With HSE06, we obtain for N on O's site in rhombohedral LaAlO3 [R-3c] a metastable (3+/2+) defect level above the top of the valence band of 1.35 eV, a metastable (3+/2+) defect level below the bottom of the conduction band of 4.12 eV, a metastable (2+/+) defect level above the top of the valence band of 1.39 eV, a metastable (2+/+) defect level below the bottom of the conduction band of 4.08 eV, a metastable (+/0) defect level above the top of the valence band of 1.26 eV and a metastable (+/0) defect level below the bottom of the conduction band of 4.21 eV.
Calculations on Sc2TiCu [P4/mmm] with r2SCAN yield a spin-wave velocity along the fastest direction of 57 km/s.
Calculations on Nb$_{2}$CuTl$_{3}$Se$_{12}$ [P2$_{1}$/c, No. 14] (using the r2SCAN-rVV10 relaxed structure) with G₀W₀@r2SCAN yield a theoretical smallest valence-to-conduction band separation at the same k-point of 1.73 eV.
Calculations on a WTe$_{2}$/PbI$_{2}$ van der Waals heterostructure with r2SCAN+rVV10 with HSE06 band edges yield a barrier height for electrons going from the bottom layer to the top layer of 0.738 eV.
Calculations on SrMnGa2Ge [P4/mmm] with r2SCAN+SOC yield a MCA constant of 0.071 MJ/m³ and a magnetocrystalline anisotropy energy of 0.047 meV per magnetic atom.
Calculations on K$_{6}$I$_{2}$Br$_{3}$ [C2/m, No. 12] with r2SCAN+rVV10 yield a formation energy of -1.65 eV per atom.
With r2SCAN, we obtain for AuFeSc$_{2}$C [P4/mmm, No. 123] a main component V$_{zz}$ of the EFG tensor at Au of 4.75 ×10²¹ V/m², an Au quadrupolar asymmetry parameter η$_{Q}$ of 0.00, a modulus of the gold nuclear quadrupole coupling e²Qq/h of 62.8 MHz and a highest nuclear quadrupole resonance frequency of gold of 31.4 MHz.
With r2SCAN+rVV10, we obtain for KAlH4P4O14 [P-1] (at 300 K) a median phonon lifetime (heat-carrying modes, minimum-κ direction) of 5.3 ps.